Calculated properties

elementary step Si2H6* → SiH3SiH2* + H* on F-covered Rh(111) with 11.9 preadsorbed F atoms per nm², 1.01 nm² surface supercell by harmonic transition-state theory on rev-vdW-DF2 (remark: this method missed its lab check on clean surfaces' barriers; an adsorbed state may be short-lived; it may split as it lands; the saddle has no imaginary mode on a rigid slab; may be too fast, as any rise to the separated fragments isn't counted; a reactant or product has no intact minimum) → log10 of the forward rate constant in s⁻¹ (200 °C) 11.6, log10 of the forward rate constant in s⁻¹ (300 °C) 11.8, log10 of the forward rate constant in s⁻¹ (400 °C) 11.9